First-principles data

## Mo3Si (Pm-3n), interstitial O
r2SCAN results
relaxation volume (216-site supercell): 10.7 Å³
distance from the defect atom to the nearest Si atom: 1.66 Å
Bader charge of the O defect atom: -1.50 e

## monoclinic ZrO2, aluminum–hydrogen defect pair (Al_Zr–H_i), energetically preferred configuration in each charge state
DD-r²SCAN results
remark: not checked against measurements
relaxation volume (charge 0): -1.1 Å³
slope of the formation energy with tensile biaxial strain in the (001) plane (charge 0): 171 meV/%
slope of the formation energy with tensile strain under uniaxial stress along [100] (charge 0): -2 meV/%